Computed values

With r2SCAN with spin–orbit coupling, we obtain for SrB2C2 in I4/mcm (remark: The undoped crystal's own electrons and holes change the coefficient by 10 μV/K or more up to 10¹⁸ per cm³ at 600 K and up to 10¹⁹ at 900 K, and the second set's often at heavier doping and lower temperature too. Those values hang on the gap, and on giving electrons and holes the same relaxation time. r2SCAN usually makes a gap too narrow. HSE06 gives these bands a gap of 0.85 eV) a undoped Seebeck coefficient (300 K) of 240 μV/K, a undoped Seebeck coefficient (600 K) of 105 μV/K and a undoped Seebeck coefficient (900 K) of 47 μV/K.